First-principles data

Q: What does HSE06 give for the F–vacancy complex (FO–VO) in hexagonal GeO2 (in its lowest form at each charge) (remark: not checked against measurements)?
A: The change in formation energy at a hydrostatic volume change of -1.5% (charge +1, Fermi level at the valence band top) is -40 meV, the change in formation energy at a hydrostatic volume change of +1.5% (charge +1, Fermi level at the valence band top) is 38 meV, the change in formation energy at -2% biaxial strain in the (001) plane (charge +1, Fermi level at the valence band top) is -88 meV, the change in formation energy at +2% biaxial strain in the (001) plane (charge +1, Fermi level at the valence band top) is 106 meV, the change in formation energy at -1% strain under uniaxial stress along [100] in the most favourable orientation (charge +1, Fermi level at the valence band top) is -41 meV and the change in formation energy at +1% strain under uniaxial stress along [100] in the most favourable orientation (charge +1, Fermi level at the valence band top) is 4 meV.

Task: estimate the r2SCAN+rVV10 result for a C atom (in C2H4; bonded to 2 H and C, and to Rh of the surface; one of 2 alike) of the adsorbed product of the step Et* → CH2=CH2* + H* (earlier: Et is adsorbed alone) on clean (111) surface of rhodium (coverage 1.01 per nm²) (remark: the product may have lower forms).
Answer: bond length C-H 1.09 Å, bond length C-C 1.41 Å, bond length C-Rh (to the surface) 2.15 Å and height above the adsorbate-free surface's top heavy atom 2.3 Å

Task: estimate the RPBE result for Ge migration in bulk fcc Ir (remark: the same calculation in r2SCAN missed its lab check).
Answer: energy of the substitutional Ge above the most stable state of Ge there 0.00 eV and energy of the pair of substitutional Ge and a vacancy on Ir sites above the most stable state of Ge there 1.24 eV

Task: estimate the PBEsol on r2SCAN+rVV10 geometries result for PbTiO3 crystallized in a perovskite lattice ((111) film at 0% biaxial strain, space group Cm, pseudocubic axes a ≤ b ≤ c) (remark: not checked against measurements).
Answer: mean Born effective charge of Pb along a 3.76 e, mean Born effective charge of Pb along b 3.76 e, mean Born effective charge of Pb along c 3.50 e, mean Born effective charge of Ti along a 6.25 e, mean Born effective charge of Ti along b 6.25 e and mean Born effective charge of Ti along c 5.57 e

Q: What does binary-encounter-Bethe (BEB) theory on G0W0 levels//ωB97X-D3(BJ) give for gaseous Al(EtCp)Me2 (name: (ethylcyclopentadienyl)dimethylaluminium) (remark: not checked against measurements)?
A: The total electron-impact ionization cross section at 10 eV is 0.544 Å², the total electron-impact ionization cross section at 12 eV is 1.70 Å², the total electron-impact ionization cross section at 15 eV is 4.75 Å², the total electron-impact ionization cross section at 20 eV is 11.1 Å², the total electron-impact ionization cross section at 30 eV is 19.9 Å² and the total electron-impact ionization cross section at 50 eV is 26.7 Å².

Q: What does DD-r2SCAN give for the O–H complex (O_N–H_i) in wurtzite AlN (net spin 0 μB at charge +2 and 1 μB at charge +1, in a metastable form at charge +2) (remark: one charge is never the lowest (negative U); the pair isn't bound at some charges; such values missed their lab check)?
A: The relaxation energy (charge +2, from the geometry of charge +1) is 3.84 eV.

Q: What does DLPNO-CCSD(T)/CBS//B3LYP-D4 plus ωB97M-V/SMD solvation give for HF-mediated Si–N bond cleavage in the Si(NH2)2(OH)-NHSiH3 cluster model of SiN_x in water (1 further explicit water, etchant at 1 mol/L, associative path) (remark: this method missed its lab check; probably overstates the barrier, as another protonated group would leave first; ωB97M-V's Si-N barriers are far below those from measured etch rates)?
A: The Gibbs energy barrier at 25 °C (largest rise from the reactants or any minimum reached first) is 78.2 kJ/mol and the log10 of the Eyring rate per bond in s⁻¹ (25 °C, 1 mol/L of etchant) is -0.9.

Q: What does PBEsol ΔSCF on r2SCAN+rVV10 geometries give for a C atom (in C6H18N3Ti; bonded to 2 H, N and C; one of 2 alike) of the adsorbed product of the step N-Ti(NEtMe)3* + NH3 → N-Ti(NH2)(NEtMe)2* + HNEtMe (earlier: Ti(NEtMe)4 binds at N-H and loses NEtMe as HNEtMe) on TiN(111) with a complete NH monolayer at the would-be N positions (coverage 1.08 per nm²) (remark: not checked against measurements; an idealized termination; the product may have lower forms; the hole is probably overscreened in this small cell)?
A: The core-level C 1s binding-energy shift (relative to C bonded to 2 H, N and C in gaseous Ti(NEtMe)4, after adding the adsorbate-free surface's work function) is -2.11 eV.